| Crystal | Space group | Method | Result |
|---|---|---|---|
| La9KSi6O26 | P3, no. 143 | DFT-r2SCAN | Si 3p orbital occupancy per atom 0.9; occupied Si 3p band center relative to the valence band maximum -3.77 eV; O 2p orbital occupancy per atom 4.9; occupied O 2p band center relative to the valence band maximum -2.08 eV |
| Mn2Ti3Ge3 | P63/mcm, no. 193 | DFT-r2SCAN | Ti 3d orbital occupancy per atom 3.0; occupied Ti 3d band center relative to the Fermi level -1.82 eV; Mn 3d orbital occupancy per atom 5.7; occupied Mn 3d band center relative to the Fermi level -2.86 eV; Ge 4s orbital occupancy per atom 1.4; occupied Ge 4s band center relative to the Fermi level -9.53 eV |
| Sc2Ba2Si2O | I4/mmm, no. 139 | r2SCAN+rVV10 | Ba 5p orbital occupancy per atom 5.9; occupied Ba 5p band center relative to the Fermi level -13.89 eV; Sc 3d orbital occupancy per atom 1.6; occupied Sc 3d band center relative to the Fermi level -2.79 eV; Si 3p orbital occupancy per atom 3.8; occupied Si 3p band center relative to the Fermi level -1.66 eV |
| Al2Ga | Fddd, no. 70 | DFT-r2SCAN | Ga 4s orbital occupancy per atom 1.2; occupied Ga 4s band center relative to the Fermi level -5.74 eV; Ga 4p orbital occupancy per atom 2.1; occupied Ga 4p band center relative to the Fermi level -4.32 eV; Al 3p orbital occupancy per atom 1.9; occupied Al 3p band center relative to the Fermi level -4.65 eV |
| TaCeCa2N4 | P2/m, no. 10 | DFT-r2SCAN | Ce 5d orbital occupancy per atom 1.7; occupied Ce 5d band center relative to the Fermi level -4.05 eV; Ce 4f orbital occupancy per atom 1.0; occupied Ce 4f band center relative to the Fermi level -1.75 eV; Ta 5d orbital occupancy per atom 2.8; occupied Ta 5d band center relative to the Fermi level -4.39 eV |
| Ba4Bi3MgO12 | Im-3m | DFT-r2SCAN | O 2p orbital occupancy per atom 5.1; occupied O 2p band center relative to the Fermi level -3.25 eV |
| OsTiP | P-62m, no. 189 | DFT-r2SCAN | Ti 3d orbital occupancy per atom 3.0; occupied Ti 3d band center relative to the Fermi level -2.56 eV; Os 5d orbital occupancy per atom 7.0; occupied Os 5d band center relative to the Fermi level -3.42 eV; P 3p orbital occupancy per atom 3.6; occupied P 3p band center relative to the Fermi level -5.67 eV |
| Sr3GdSb3 | Cc | r2SCAN+rVV10 | Gd 5d orbital occupancy per atom 1.9; Gd 4f orbital occupancy per atom 7.1; occupied Gd 4f band center relative to the valence band maximum -5.86 eV; Sb 5s orbital occupancy per atom 1.7; occupied Sb 5s band center relative to the valence band maximum -8.53 eV; Sb 5p orbital occupancy per atom 4.6 |
| Co4Mn | I4/m, no. 87 | DFT-r2SCAN | Mn 3d orbital occupancy per atom 5.8; occupied Mn 3d band center relative to the Fermi level -2.37 eV; Co 3d orbital occupancy per atom 7.8; occupied Co 3d band center relative to the Fermi level -2.68 eV |
| BaTe2O6 | Cmcm | DFT-r2SCAN | O 2p orbital occupancy per atom 5.1; occupied O 2p band center relative to the valence band maximum -2.86 eV |
| RhNaRb2H6 | P-3m1, no. 164 | DFT-r2SCAN | Rb 4p orbital occupancy per atom 6.0; occupied Rb 4p band center relative to the valence band maximum -10.18 eV; Rh 4d orbital occupancy per atom 8.4; occupied Rh 4d band center relative to the valence band maximum -0.89 eV; H 1s orbital occupancy per atom 1.3; occupied H 1s band center relative to the valence band maximum -1.79 eV |
| VEuKO4 | Cmcm, no. 63 | DFT-r2SCAN | V 3d orbital occupancy per atom 3.0; occupied V 3d band center relative to the valence band maximum -6.29 eV; O 2p orbital occupancy per atom 4.8; occupied O 2p band center relative to the valence band maximum -5.33 eV |
| A-site-ordered perovskite BaLaCo2O6 | P4/mmm | r2SCAN+U | Ba 5p orbital occupancy per atom 5.9; occupied Ba 5p band center relative to the Fermi level -10.70 eV; La 5d orbital occupancy per atom 1.1; occupied La 5d band center relative to the Fermi level -2.92 eV; La 4f orbital occupancy per atom 0.2; occupied La 4f band center relative to the Fermi level -1.95 eV |
| C11H14ClN3O3S | P-1, no. 2 | r2SCAN+rVV10 | C 2p orbital occupancy per atom 2.6; occupied C 2p band center relative to the valence band maximum -5.57 eV; H 1s orbital occupancy per atom 0.6; occupied H 1s band center relative to the valence band maximum -7.08 eV; O 2p orbital occupancy per atom 4.9; occupied O 2p band center relative to the valence band maximum -4.35 eV |
| Y3LaK4Te8 | R-3m, no. 166 | r2SCAN+rVV10 | K 3p orbital occupancy per atom 6.0; occupied K 3p band center relative to the valence band maximum -13.69 eV; La 5d orbital occupancy per atom 1.8; La 4f orbital occupancy per atom 0.2; occupied La 4f band center relative to the valence band maximum -0.92 eV; Y 4d orbital occupancy per atom 1.8 |
| CsK3Ag2Sb2 | Pm | r2SCAN+rVV10 | Cs 5p orbital occupancy per atom 6.0; occupied Cs 5p band center relative to the valence band maximum -9.26 eV; K 3p orbital occupancy per atom 6.0; occupied K 3p band center relative to the valence band maximum -14.61 eV; Ag 4d orbital occupancy per atom 9.9; occupied Ag 4d band center relative to the valence band maximum -3.85 eV |
| VPd2Te4 | C2/m, no. 12 | DFT-r2SCAN | Pd 4d orbital occupancy per atom 9.2; occupied Pd 4d band center relative to the Fermi level -3.48 eV; V 3d orbital occupancy per atom 3.9; occupied V 3d band center relative to the Fermi level -1.71 eV; Te 5s orbital occupancy per atom 1.8; occupied Te 5s band center relative to the Fermi level -11.86 eV |
| K3Rb3Te2S4 | P-62m, no. 189 | r2SCAN+rVV10 | Te 5p orbital occupancy per atom 4.8; occupied Te 5p band center relative to the valence band maximum -1.56 eV; S 3p orbital occupancy per atom 4.9; occupied S 3p band center relative to the valence band maximum -2.22 eV |
| U3MgK4O12 | Im-3m, no. 229 | DFT-r2SCAN | O 2p orbital occupancy per atom 4.7; occupied O 2p band center relative to the valence band maximum -1.78 eV |
| BiIn4Mg5 | P4/mmm, no. 123 | DFT-r2SCAN | In 5s orbital occupancy per atom 1.6; occupied In 5s band center relative to the Fermi level -5.29 eV; In 5p orbital occupancy per atom 2.7; occupied In 5p band center relative to the Fermi level -2.95 eV; Bi 6s orbital occupancy per atom 1.9; occupied Bi 6s band center relative to the Fermi level -11.20 eV |
| AgPd2Mn | P4/mmm, no. 123 | DFT-r2SCAN | Mn 3d orbital occupancy per atom 5.4; occupied Mn 3d band center relative to the Fermi level -3.42 eV; Pd 4d orbital occupancy per atom 9.5; occupied Pd 4d band center relative to the Fermi level -2.88 eV; Ag 4d orbital occupancy per atom 9.9; occupied Ag 4d band center relative to the Fermi level -4.52 eV |
| Bi2AuPr | P4/nmm, no. 129 | r2SCAN+rVV10 | Bi 6p orbital occupancy per atom 3.4; occupied Bi 6p band center relative to the Fermi level -2.80 eV |
| BaTaSbO6 | P-31c | DFT-r2SCAN | Ba 5p orbital occupancy per atom 5.9; occupied Ba 5p band center relative to the valence band maximum -9.76 eV; Ta 5d orbital occupancy per atom 2.3; occupied Ta 5d band center relative to the valence band maximum -3.15 eV; Sb 5s orbital occupancy per atom 0.7; occupied Sb 5s band center relative to the valence band maximum -7.11 eV |
| PuAlSrO6 | P-31c, no. 163 | r2SCAN+U | O 2p orbital occupancy per atom 4.7; occupied O 2p band center relative to the valence band maximum -2.23 eV |
| C5H5N3OS | P21/c | r2SCAN+rVV10 | N 2p orbital occupancy per atom 3.4; occupied N 2p band center relative to the valence band maximum -4.49 eV; S 3p orbital occupancy per atom 3.9; occupied S 3p band center relative to the valence band maximum -2.53 eV |
| Ce2PoO2 | I4/mmm | DFT-r2SCAN | O 2p orbital occupancy per atom 4.7; occupied O 2p band center relative to the valence band maximum -5.00 eV |
| GaRhMnTi | I-4m2, no. 119 | DFT-r2SCAN | Ga 4s orbital occupancy per atom 1.2; occupied Ga 4s band center relative to the valence band maximum -7.57 eV; Ga 4p orbital occupancy per atom 2.8; occupied Ga 4p band center relative to the valence band maximum -3.41 eV |
| In5Co2La4 | P2/m, no. 10 | DFT-r2SCAN | La 5d orbital occupancy per atom 2.3; occupied La 5d band center relative to the Fermi level -1.89 eV; La 4f orbital occupancy per atom 0.2; occupied La 4f band center relative to the Fermi level -1.16 eV; Co 3d orbital occupancy per atom 7.8; occupied Co 3d band center relative to the Fermi level -1.94 eV |
| Bi2MoZr6 | P-62m, no. 189 | DFT-r2SCAN | Zr 4d orbital occupancy per atom 3.1; occupied Zr 4d band center relative to the Fermi level -1.71 eV; Mo 4d orbital occupancy per atom 5.4; occupied Mo 4d band center relative to the Fermi level -2.09 eV; Bi 6s orbital occupancy per atom 1.6; occupied Bi 6s band center relative to the Fermi level -11.75 eV |
| Rh2SnP | P21/c | DFT-r2SCAN | Rh 4d orbital occupancy per atom 8.3; occupied Rh 4d band center relative to the Fermi level -3.43 eV; Sn 5s orbital occupancy per atom 1.4; occupied Sn 5s band center relative to the Fermi level -8.25 eV; Sn 5p orbital occupancy per atom 2.5; occupied Sn 5p band center relative to the Fermi level -4.09 eV |
| CaScNpO6 | P-31c | DFT-r2SCAN | Sc 3d orbital occupancy per atom 1.2; occupied Sc 3d band center relative to the valence band maximum -2.28 eV; Np 6d orbital occupancy per atom 1.7; occupied Np 6d band center relative to the valence band maximum -3.31 eV; Np 5f orbital occupancy per atom 3.5; occupied Np 5f band center relative to the valence band maximum -1.92 eV |
| BiRhGeO6 | P-31c | DFT-r2SCAN | Ge 4s orbital occupancy per atom 0.6; occupied Ge 4s band center relative to the Fermi level -7.85 eV; Ge 4p orbital occupancy per atom 0.9; occupied Ge 4p band center relative to the Fermi level -5.33 eV; O 2p orbital occupancy per atom 4.9; occupied O 2p band center relative to the Fermi level -3.58 eV |